Computed values

When gaseous S(NH2)2 is calculated with PBE0-D3(BJ), the S-N bond length (central atom to ligand) is 1.672 angstrom, the q_IAO of the central S is 0.43 e and the QTAIM charge on the central S is 0.94 e.
When gaseous S(NMe2)2 is calculated with PBE0-D3(BJ), the S-N bond length (central atom to ligand) is 1.671 angstrom, the q_IAO of the central S is 0.41 e and the QTAIM charge on the central S is 0.92 e.